Computed values

Crystal	Space group	Case	Method	Remark	Result
trigonal Ru2SrO6(11-20) slab	P-31m, no. 162	10.5 Å film	DFT (r2SCAN)	-	electron affinity 5.14 eV
Ga5PAs2Sb2	I-4m2	(100) surface, 8.2 Å film	HSEsol	-	electron affinity 3.91 eV
Zn2BeTe3	-	(100) surface slab, about 8 Å thick ({110} on the underlying cubic axes), with S for the outermost Te	HISS	-	calculated band gap 2.75 eV
CsK2Cl3	Immm	(010) surface, 9.8 Å film	DFT (r2SCAN)	-	electron affinity 0.75 eV
CsCrTe2	R-3m	-	MS0	-	net moment 0.75 μB per atom
hexagonal ScS(11-20) slab	P63/mmc, no. 194	3.6 Å film	hybrid DFT (HSE06)	-	work function 3.69 eV
Ni3Rh2	-	(001) surface slab, about 13 Å thick ({110} on the underlying cubic axes), with Co for the outermost Ni	DFT (r2SCAN)	-	density of states within about 0.2 eV of the Fermi level 0.807 states/eV per atom; spin polarisation near the Fermi level -36.75 %; largest spin moment on one atom 2.154 μB
tetragonal AuPt	P4/nmm, no. 129	neutral Pt on the Au site (Pt_Au), 36-atom cell	DFT (PBEsol)	-	density of states within about 0.4 eV of the Fermi level 0.916 states/eV per atom
tetragonal FeRuLaP2(100) slab	I-4m2, no. 119	7.8 Å film	mTASK	-	work function 3.65 eV
B2 RuSi	-	Si-site Pb (Pb_Si), 1 in 16	PET-OMat-S (machine-learned potential)	-	substitution energy 3.98 eV
Sr2GeO4	P21/c	Au substituting for Ge, 1 in 4	HISS	-	calculated widest gap near the Fermi level 2.081 eV; calculated gap between filled and empty levels 2.055 eV; net spin moment of the cell 1 μB; largest spin moment on one atom 0.400 μB
Pt4SSe4Te3	Pm	neutral Pt-on-Se antisite (site 1 of 4), 24-atom cell	MVS	-	density of states within about 0.4 eV of the Fermi level 0.230 states/eV per atom
trigonal Ti3ZrC2Se2	P3m1, no. 156	neutral Ti-site vacancy (V_Ti) (site 2 of 3), 32-atom cell, from the pure elements	DFT (PBEsol)	-	defect formation energy 4.65 eV
monoclinic KRb7H2Cl2Br4	Cm, no. 8	-	PET-OMat-S (machine-learned potential)	-	shear modulus (Hill average) 6.06 GPa; Young's modulus (Hill average) 15.58 GPa; highest zone-centre vibration of the computed cell 454.9 cm⁻¹; energy of mixing from K4HClBr2 and Rb4HClBr2 in the P2/m structure 2.463 meV/atom; Poisson's ratio (Hill average) 0.285; longitudinal speed of sound in a polycrystal 2.672 km/s
TiCoPdGa	I-4m2	neutral Ti vacancy, 32-atom cell	DFT (r2SCAN)	-	mean outward shift of the defect site's first shell of neighbours -0.023 Å; largest shift of a host atom 0.107 Å
A15 V3Pd	Pm-3n	Ti substituting for Pd, 1 in 8	vdW-DF3-opt2	-	substitution energy 0.25 eV
tetragonal Rh2RuZr3	P4/mmm, no. 123	neutral Zr-site vacancy (V_Zr) (next to 8 Rh), 24-atom cell, from the pure elements	PET-OMat-S (machine-learned potential)	-	defect formation energy 1.96 eV
tetragonal Mg4Ca4Si3Ge	I4mm, no. 107	-	SevenNet-0 (machine-learned potential)	-	volume 23.5 Å³ per atom
tetragonal Zn2CuPd9	P4/mmm, no. 123	-	optB88-vdW	-	density of states within about 0.4 eV of the Fermi level 0.842 states/eV per atom
CeRh2Sn2	P4/nmm	(100) surface, 4.4 Å film	r²SCAN+SOC	-	density of states within about 0.2 eV of the Fermi level 0.808 states/eV per atom; largest spin moment on one atom 0.518 μB; largest orbital moment on one atom, in size 0.179 μB
trigonal Sn3TiS8	P-3m1, no. 164	S-site Sb (Sb_S) (site 3 of 4), 1 in 24	TASK	doubtful: the moment doesn't fit the electron count, so bands are partly filled on this k-mesh	net spin moment of the cell 0.750 μB; largest spin moment on one atom 0.166 μB
hexagonal Sc2MgB6(10-10) slab	P6/mmm, no. 191	4.7 Å film	PET-OMat-S (machine-learned potential)	-	surface energy 2.87 J/m²
monoclinic InAu4Cu4	Cm, no. 8	-	DFT (r2SCAN)	doubtful: it includes the strain energy of another functional's geometry	energy of formation -0.05 eV per atom
tetragonal ordered W0.5Mo0.5Ge2(110) slab	P4/mmm, no. 123	11.7 Å film	DFT (LDA)	doubtful: it includes the strain energy of another functional's geometry	surface energy 2.05 J/m²